With r²SCAN+rVV10, we obtain for monoclinic BaSe3 (barium selenide) (Pc, monoclinic) a mean Bader charge (Ba) of 1.47 e and a mean Bader charge (Se) of -0.49 e. Calculations on rhombohedral RbGaAl2Cl8 (rubidium gallium aluminum chloride) (R-3, rhombohedral) with r²SCAN+rVV10 yield a mean Bader charge (Rb) of 0.89 e, a mean Bader charge (Ga) of 0.80 e, a mean Bader charge (Al) of 2.46 e and a mean Bader charge (Cl) of -0.83 e. With r²SCAN+rVV10, we obtain for C16H18N2Zn (P-1) a mean Bader charge (N) of -1.33 e, a mean Bader charge (H) of 0.04 e, a mean Bader charge (Zn) of 0.98 e and a mean Bader charge (C) of 0.06 e. With r²SCAN, we obtain for tetragonal BaEuH2Br2 (P4mm, tetragonal) a mean Bader charge (Ba) of 1.48 e, a mean Bader charge (Eu) of 1.51 e, a mean Bader charge (H) of -0.71 e and a mean Bader charge (Br) of -0.79 e. Calculations on tetragonal Ru-Au-Ga compound Ru2AuGa3 (P4/mmm, tetragonal) with r²SCAN yield a mean Bader charge (Ru) of -0.59 e, a mean Bader charge (Au) of -0.65 e and a mean Bader charge (Ga) of 0.61 e. With r²SCAN, we obtain for cubic Ga27As26N (F-43m, cubic) a mean Bader charge (Ga) of 0.79 e, a mean Bader charge (As) of -0.77 e and a mean Bader charge (N) of -1.48 e. With r²SCAN, we obtain for orthorhombic FeGe (iron germanide) (Pnma, orthorhombic) a mean Bader charge (Fe) of 0.21 e and a mean Bader charge (Ge) of -0.21 e. With r²SCAN+rVV10, we obtain for monoclinic CaZrCl6 (calcium zirconium chloride) (C2/m, monoclinic) a mean Bader charge (Ca) of 1.61 e, a mean Bader charge (Zr) of 2.47 e and a mean Bader charge (Cl) of -0.68 e.